HSE06+D3 predicts that IrPSe (R3) has a formation energy of -0.91 eV per atom. DFT-r2SCAN predicts that cesium sodium aluminum fluoride (Cs2NaAlF6) (Fm-3m) (spin polarisation off) has a formation energy of -3.42 eV per atom.